PET-MAD-S 1.6 (machine-learned potential) gives Li$_{4}$ScNbN$_{4}$ [No. 10] (uniaxial [100] strain of -2%) a total energy per atom referenced to zero strain of 2.397 meV/atom and a tension-positive uniaxial stress of -4.176 GPa.
PBEsol gives cubic cadmium(II) telluride (-1% isotropic strain within the (110) plane) a computed E$_{g}$^dir of 0.632 eV. Experimentally, unstrained CdTe (F-43m) has a band gap of 1.5 eV (bulk).